DFT results

GGA-PBEsol predicts that LaAg3In2 (Cmmm) has a mean density of states in a window of roughly ±0.2 eV centred on EF of 0.436 states/eV per atom, a G_Hill of 38.14 GPa, a VRH-averaged elastic modulus E of 99.23 GPa, a Drude plasma energy ħω_p averaged over directions of 5.005 eV, a bulk resistivity × MFP, directional mean of 14.32 10⁻¹⁶ Ω m² and a Hill-averaged Poisson ratio of 0.301.

WC gives ZrAu2Al (Fm-3m) a mean density of states in a window of roughly ±0.2 eV centred on EF of 0.348 states/eV per atom and an average band velocity magnitude at EF of 6.952 10⁵ m/s.